Computed values

SOGGA run on GaB3N2P2 (space group Imm2, No. 44) finished: conduction-band effective mass = 0.55 m_e
rev-vdW-DF2 run on Mn3PtC (space group P-4m2, No. 115) (remark: doubtful: it includes the strain energy of another functional's geometry) finished: heat of formation = -0.2 eV atom⁻¹